Computed values

- β-NaFeO2-type magnesium tin nitride(100) slab, terminated by MgSnN2 over MgSnN2, from the bulk band edges: r2SCAN meta-GGA electron affinity 3.97 eV
- monoclinic Sr2Mn3(HPO4)2(PO4)2(10-1) slab (P21/c), terminated by O over O and Sr, from the bulk band edges: r2SCAN+U electron affinity 2.35 eV